We ran HSE06 hybrid DFT on Va_O in alpha-HfW2O8 (4a (0.48, 0.48, 0.48)) and found that its (+2/+1) CTL above the VBM is 3.67 eV, its (+2/+1) CTL below the CBM is 1.77 eV, its (+1/0) CTL above the VBM is 4.76 eV and its (+1/0) CTL below the CBM is 0.68 eV.

When Al_Ti in CaTiTeO6 (space group P312, no. 149) is calculated with HSE06 hybrid DFT, the (0/−1) CTL above the VBM is 1.03 eV and the (0/−1) CTL below the CBM is 3.27 eV.

We ran HSE06 hybrid DFT on Cl_O in β-HfMo2O8 (8f lattice site located at 0.13, 0.46, 0.66) (remark: further charges may be stable) and found that its (+1/0) CTL above the VBM is 2.73 eV and its (+1/0) CTL below the CBM is 1.64 eV.

When Si on P's site in Ba3SnP3 (space group P21/c) (site 4e at 0.34 0.03 0.08) is calculated with HSE06 hybrid DFT (remark: further charges may be stable), the (0/−1) CTL above the VBM is 0.45 eV and the (0/−1) CTL below the CBM is 0.92 eV.

When the (Si_Zr + C_O) complex in monoclinic ZrO2 is calculated with r2SCAN meta-GGA (remark: the host may rearrange around C_O–Si_Zr(+6); C_O–Si_Zr(+6) may not be converged), the (+6/+4) CTL above the VBM is 1.14 eV.

When the (N_Si + C_Si) complex in Si is calculated with HSE06 hybrid DFT, the (0/−1) CTL above the VBM is 0.57 eV and the (0/−1) CTL below the CBM is 0.57 eV.

When Mg on Y's site in 2H-YCuO2 (space group P63/mmc) is calculated with r²SCAN with HSE06 band edges (remark: further charges may be stable), the (0/−1) CTL above the VBM is 0.72 eV and the (0/−1) CTL below the CBM is 3.23 eV.

We ran r²SCAN with HSE06 band edges on Nd_Ca in SrCaNF (space group R3m, no. 160) (remark: 4f levels left out) and found that its (+1/0) CTL above the VBM is 2.64 eV and its (+1/0) CTL below the CBM is 0.21 eV.